First-principles data

aluminium sulphide [C2/m], -2% biaxial strain in the (001) plane / r2SCAN+D3(BJ) / strain energy: 7.525 meV/atom / average in-plane stress (tensile positive): -2.788 GPa
Li2PbGeS3Se [Cm], -2% biaxial strain in the (010) plane / DFT-r2SCAN / strain energy: 4.118 meV/atom / average in-plane stress (tensile positive): -1.572 GPa
Co2NiSi3P6 [C2], -2.4% biaxial strain in the (010) plane / SevenNet-0 (machine-learned potential) (remark: doubtful: it relaxed to a cell whose proportions differ from the given one's by over 8%) / strain energy: 6.645 meV/atom / average in-plane stress (tensile positive): -2.510 GPa
BeZn3Te4 [I-42m], +2% biaxial strain in the (001) plane / WC / strain energy: 4.337 meV/atom / average in-plane stress (tensile positive): 1.409 GPa
CoPdCu2N [P4/mmm], -4.5% biaxial strain in the (001) plane / PET-OMat-S (machine-learned potential) / strain energy: 43.61 meV/atom / average in-plane stress (tensile positive): -14.91 GPa
BeCN2 [I-4m2], +2% uniaxial strain along [001] / DFT-r2SCAN / strain energy: 4.275 meV/atom / uniaxial stress σ (positive in tension): 8.460 GPa
InGa2AlSb4 [Amm2], -1% biaxial strain in the (100) plane / DFT-r2SCAN / strain energy: 2.092 meV/atom / average in-plane stress (tensile positive): -1.107 GPa
white tin (elemental tin), +3% uniaxial strain along [110], other dimensions held / PET-OMat-S (machine-learned potential) / strain energy: 5.805 meV/atom / uniaxial stress σ (positive in tension): 2.090 GPa